compound; space group; case; method; remark; change in the fault energy per 1% of sites (estimated for a dilute random solution) [mJ/m²]
Ag; Fm-3m; Ca on Ag's site at the coherent twin boundary on (111); r2SCAN (VASP); this method missed its lab check; -0.8